gaseous Ir(acac)2Cl, acac: acetylacetonate by ωB97X-D3(BJ) -> dipole moment 2.29 D